Compound; Symmetry; Method; Result
La6Al2SiS14; P3, #143; r2SCAN shifted to the HSE06 gap; "ordinary index no at 589 nm (E ⊥ c) 2.62; n (E ∥ c, λ = 589 nm) 2.56"
CsLi4NbO5; P-1, #2; r2SCAN shifted to the HSE06 gap; "n(589 nm) at 22° from c 1.86; principal refractive index at 589 nm (53° from b) 1.87; n(589 nm) at 21° from the a axis 1.89"
Ca2GeS4; Fddd, #70; r2SCAN+rVV10 shifted to the HSE06 gap; "index of refraction along a at a wavelength of 589 nm 2.25; refractive index for 589 nm light polarised parallel to the b-axis 2.27; n (E ∥ c, λ = 589 nm) 2.20"
InSb3S6; Cmc21, #36; r2SCAN+rVV10 shifted to the HSE06 gap; "index of refraction along a at a wavelength of 589 nm 3.82; refractive index for 589 nm light polarised parallel to the b-axis 3.42; n (E ∥ c, λ = 589 nm) 3.74"
Na4AgPd3O8; C2/m; r2SCAN shifted to the HSE06 gap; "n(589 nm) at 22° from the a axis 2.33; n(589 nm) at 55° from c 3.16; principal refractive index at 589 nm (32° from b) 4.17"
Na2BeB2O5; C2/c; r2SCAN shifted to the HSE06 gap; "n(589 nm) at 38° from c 1.50; n(589 nm) at 28° from the a axis 1.57; refractive index for 589 nm light polarised parallel to the b-axis 1.58"
C12H12FeN10O2; P21/c, #14; r2SCAN+rVV10 shifted to the HSE06 gap; "n(589 nm) at 32° from c 1.55; refractive index for 589 nm light polarised parallel to the b-axis 2.10; n(589 nm) at 23° from the a axis 2.24"
PuBrF2; Cmcm, #63; r2SCAN shifted to the HSE06 gap; "index of refraction along a at a wavelength of 589 nm 1.82; refractive index for 589 nm light polarised parallel to the b-axis 1.97; n (E ∥ c, λ = 589 nm) 1.74"
BaNb10SiO19; P63, #173; r2SCAN shifted to the HSE06 gap; "ordinary index no at 589 nm (E ⊥ c) 3.42; n (E ∥ c, λ = 589 nm) 3.08"
CsMgPdF6; Imma, #74; r2SCAN shifted to the HSE06 gap; "index of refraction along a at a wavelength of 589 nm 1.62; refractive index for 589 nm light polarised parallel to the b-axis 1.93; n (E ∥ c, λ = 589 nm) 1.60"
ordered Cs0.5K0.5CdSb; P-3m1, #164; r2SCAN+rVV10 shifted to the HSE06 gap; "ordinary index no at 589 nm (E ⊥ c) 3.81; n (E ∥ c, λ = 589 nm) 2.86"
SrLaCuS3; Cmcm, #63; r2SCAN shifted to the HSE06 gap; "index of refraction along a at a wavelength of 589 nm 2.57; refractive index for 589 nm light polarised parallel to the b-axis 2.47; n (E ∥ c, λ = 589 nm) 2.57"